r2SCAN+rVV10 predicts that orthorhombic Ba2MnSe3 (#62) has an electric field gradient (EFG) V_zz at manganese nuclei of -1.26 ×10²¹ V/m², an asymmetry parameter of the electric field gradient at Mn of 0.75, an unsigned quadrupole coupling constant (QCC) of Mn of 10.0 MHz and a highest pure quadrupole resonance frequency of manganese of 2.77 MHz.

DFT (r2SCAN) predicts that hexagonal Hf4ZnPN2 (#187) has an imaginary part of the interband dielectric function at 3 eV of 12 and an imaginary part of the interband dielectric function at 5 eV of 6.1.

r2SCAN+rVV10 shifted to the HSE06 gap predicts that LiTl2PaTe4 (P2/m) has a calculated offset of the absorption onset above the band gap of 0.66 eV, a direct absorption onset at α = 10 μm⁻¹ of 2.12 eV, an α_dir(589 nm) of 9.5 per μm and an ideal solar cell efficiency for a 0.5 μm thick absorber with direct absorption only of 15.7 %.

DFT (r2SCAN) gives BaLaPd4In2 (P-6m2) an electric field gradient (EFG) V_zz at barium nuclei of -13.5 ×10²¹ V/m², an asymmetry parameter of the electric field gradient at Ba of 0.00, an unsigned quadrupole coupling constant (QCC) of Ba of 76.8 MHz, a highest pure quadrupole resonance frequency of barium of 38.4 MHz, an electric field gradient (EFG) V_zz at lanthanum nuclei of -5.78 ×10²¹ V/m² and an asymmetry parameter of the electric field gradient at La of 0.00.

DFT (r2SCAN) gives tetragonal La5PdGa4 (#123) a distance between the nearest lanthanum and palladium atoms of 3.20 angstrom and a distance between the nearest lanthanum and gallium atoms of 3.25 angstrom.

DFT (r2SCAN) predicts that orthorhombic PrNi3In6 (#59) has a lightness in the CIE L*a*b* color space of 79, a redness (a*) of 0.00, a CIE b* of 1 and a CIELAB chroma C* of 1.

r2SCAN+U predicts that trigonal RbNiCrF6 (#149) has an electron eff. mass (ab plane) of 17 m0 and a m_e* along c of 19 m0.

hybrid DFT (HSE06) gives Pb2Bi2O7 (Cm) a calculated energy gap of 1.76 eV.

DFT (r2SCAN) predicts that monoclinic Na2Ca4ZrNbSi4O17F (#4) has an a-axis hole mass m_h,a of 8.1 m0 and a m*_h,b of 8.6 m0.

DFT (r2SCAN) gives orthorhombic CaLaRhPd (#38) an absorption cross section per unit volume of a small sphere in water from 400 to 700 nm of 16 μm²/μm³ and an absorption cross section per unit volume of a small sphere in water from 700 to 1350 nm of 5.1 μm²/μm³.

r2SCAN+rVV10 predicts that monoclinic KSc5Se8 (#12) has a m*_h,b of 0.33 m0, an effective mass of holes normal to the (100) plane of 0.54 m0 and a m*_h,∥c of 2.0 m0.

r2SCAN+rVV10 predicts that monoclinic Cs3CeBi2S6 (#12) has an electron density-of-states effective mass of 0.96 m0, an effective density of states in the conduction band at 300 K of 2.4e+19 per cm³, an energy of the next same-spin conduction band above the lowest conduction band of 0.21 eV, a spin splitting between the conduction band edges of 0.01 eV, a valence-band density-of-states effective mass of 20 m0 and a valence band effective density of states N_v at 300 K of 2.3e+21 per cm³.

DFT (r2SCAN) gives tetragonal SrHfZrIr2 (#119) a Re(ε) at 633 nm of 5.0 and an imaginary relative permittivity (2nk) at 633 nm of 15.

DFT (r2SCAN) gives orthorhombic NiPtGe2 (#26) a total DOS at the Fermi energy calculated with SOC of 0.27 per eV per atom.

DFT (r2SCAN) gives tetragonal ScFeRu2C (#123) a G-modulus of 105 GPa, a Young's modulus of 271 GPa, a Poisson ratio of 0.29, a density ρ of 8.09 g/cm³, a bulk modulus of 217 GPa and a universal anisotropic index of 0.84.

r2SCAN+rVV10 predicts that orthorhombic Li3AgBr4 (#31) has an E above hull of 28 meV per atom, an E_coh of 3.13 eV/atom and a density ρ of 3.64 g/cm³.